RPBE ΔSCF on r2SCAN+rVV10 geometries gives a surface Ti atom (bonded to 5 N, and to Cl of the adsorbate; level with the adsorbate-free surface's top heavy atom; one of 3 alike) beside intact adsorbed InCl3 on bare TiN(100) (coverage 0.86 per nm²) (remark: its lab check passed, but had no case like this; partly dissociated, with a bond stretched by over 18%) a ΔBE(Ti 2p3/2) vs. the substrate peak of 0.33 eV.